Calculated properties

| crystal | symmetry | theory | result | observed |
|---|---|---|---|---|
| chalcopyrite BeSnAs<sub>2</sub> | I-42d | DFT-HSE06 | magnetic moment 0.00 μB/atom | - |
| ZrTaSiBO<sub>8</sub> | I-4m2 | DFT-r2SCAN | magnetic moment 0.00 μB/atom | - |
| Sc<sub>2</sub>O<sub>3</sub> | R-3c | DFT-r2SCAN | theoretical band gap 4.75 eV | Sc2O3 (cubic, Ia-3): band gap 6.0 eV |
| Ti3BeB5 | P-62m | phonons alone in r2SCAN, at 300 K | mean free path of electrons at 300 K in r2SCAN 19.2 nm | - |